Computed values

HSE06 hybrid DFT gives the (11-20) surface of Eu2PBr (R-3m) (4.2 Å film) a largest on-site spin moment of 6.916 μ_B.